Q: What does r2SCAN on HSE06 geometries give for C replacing Al next to a missing Al atom in α-Al₂O₃ (charge +2, spin 2, about C1 symmetry, nucleus: Al with 6 O at 1.89 to 1.94 Å, part of the defect, 3.69 Å from the atom with the most spin) (remark: the ground state is unsure)?
A: The quadrupole coupling eQVzz/h of ²⁷Al is 3.24 MHz and the net spin on the atom (in its Voronoi cell) is 0.000 electrons.

Task: estimate the DD-PBE0 on HSE06 geometries result for an Al antisite on the N site in wurtzite AlN (P6₃mc) (charge +1, spin 3/2, about C3v symmetry, nucleus: Al with 4 N at 1.85 to 1.95 Å and 1 Al at 2.61 Å, 4.58 Å from the atom with the most spin, mean of 3 alike) (remark: the sign means little, as η is near 1).
Answer: quadrupole coupling eQVzz/h of ²⁷Al -7.22 MHz